According to DD-r2SCAN, selenium replacing nitrogen in β-N4Si3 (on the N site with 3 Si neighbours at a mean 1.74 Å, net spin 1 μB at charge -2 and 0 μB at charge -3) (remark: it has rearranged away from the named sites; one charge is never the lowest (negative U); one vibration describes it poorly; such values missed their lab check) has a Huang–Rhys factor in charge state -2, starting from the geometry of charge state -3 of 45, an effective phonon energy at charge -2, -2/-3 configuration coordinate of 30 meV, a Huang–Rhys factor in charge state -3, starting from the geometry of charge state -2 of 30, an effective phonon energy at charge -3, -2/-3 configuration coordinate of 31 meV and an emission FWHM at 0 K for hole capture in charge state -3 of 0.47 eV.

According to HISS, interstitial carbon in α-Al2O3 [R-3c] (net spin 1 μB at charge +1 and 0 μB at charge 0, in a metastable form at charge 0) (remark: one charge is never the lowest (negative U); one vibration describes it poorly; such values missed their lab check) has a Huang–Rhys factor in charge state +1, starting from the geometry of charge state 0 of 26, an effective phonon energy at charge +1, +1/0 configuration coordinate of 93 meV, a Huang–Rhys factor in charge state 0, starting from the geometry of charge state +1 of 45, an effective phonon energy at charge 0, +1/0 configuration coordinate of 68 meV and an emission FWHM at 0 K for hole capture in charge state 0 of 0.58 eV.

At the DFT-HSE06 level, P on O's site in alpha-quartz SiO2 [P3221] (net spin 1 μB at charge +4 and 0 μB at charge +3, in a metastable form at charge +4) (remark: it has rearranged away from the named sites; one charge is never the lowest (negative U); an unsure charge correction; one vibration describes it poorly; such values missed their lab check) shows a Huang–Rhys factor in charge state +4, starting from the geometry of charge state +3 of 44, an effective phonon energy at charge +4, +4/+3 configuration coordinate of 44 meV, a Huang–Rhys factor in charge state +3, starting from the geometry of charge state +4 of 78, an effective phonon energy at charge +3, +4/+3 configuration coordinate of 33 meV and a full width at half maximum of the emission band at 0 K for electron capture at charge +4 of 0.48 eV.

At the DD-r2SCAN level, osmium replacing hafnium in monoclinic HfO2 [P21/c] (net spin 0 μB at charge -2 and 1 μB at charge -3) (remark: a lower electronic state was found; one charge is never the lowest (negative U); one vibration describes it poorly; from an extrapolated curve; such values missed their lab check) shows a Huang–Rhys factor in charge state -3, starting from the geometry of charge state -2 of 140.

At the HISS level, osmium replacing zirconium in monoclinic O2Zr [P21/c] (net spin 0 μB at charge -2 and 1 μB at charge -3, in a metastable form at charge -2) (remark: a lower electronic state was found; one charge is never the lowest (negative U); one vibration describes it poorly; from an extrapolated curve; such values missed their lab check) shows a Huang–Rhys factor in charge state -3, starting from the geometry of charge state -2 of 150.

According to DFT-r2SCAN, sulfur replacing oxygen in monoclinic GaInO4Zn [P2/m] (with its cations ordered, on the O site with 2 Ga + 2 Zn neighbours at a mean 2.03 Å, net spin 0 μB at charge +2 and 1 μB at charge +1, in a metastable form at charge +2) (remark: one charge is never the lowest (negative U); one charge would lose its carrier to a band; one vibration describes it poorly; from an extrapolated curve; such values missed their lab check) has a Huang–Rhys factor in charge state +2, starting from the geometry of charge state +1 of 20 and a Huang–Rhys factor in charge state +1, starting from the geometry of charge state +2 of 140.

According to DD-r2SCAN, the chlorine–sulfur complex (Cl_{i}–S_{Si}) in Si (net spin 0 μB at charge +1 and 1 μB at charge 0) (remark: it has rearranged away from the named sites; one vibration describes it poorly; from an extrapolated curve; such values missed their lab check) has a Huang–Rhys factor in charge state 0, starting from the geometry of charge state +1 of 23.

According to DFT-r2SCAN, interstitial carbon in β-Ga2O3 (net spin 0 μB at charge 0 and 1 μB at charge -1, in a metastable form at charge 0) (remark: a lower electronic state was found; one vibration describes it poorly; such values missed their lab check) has a Huang–Rhys factor in charge state 0, starting from the geometry of charge state -1 of 28, an effective phonon energy at charge 0, 0/-1 configuration coordinate of 50 meV and an effective phonon energy at charge -1, 0/-1 configuration coordinate of 59 meV.

According to HISS, interstitial O in bixbyite In2O3 [Ia-3] (net spin 0 μB at charge +2 and 1 μB at charge +1, in a metastable form at charge +2) (remark: a lower electronic state was found; one vibration describes it poorly; from an extrapolated curve; such values missed their lab check) has a Huang–Rhys factor in charge state +1, starting from the geometry of charge state +2 of 120.